DFT results

TaNb2Co9(0001) surface (space group R-3m), 18.5 Å thick layer; DFT-HSE06; theoretical band gap 0.0 eV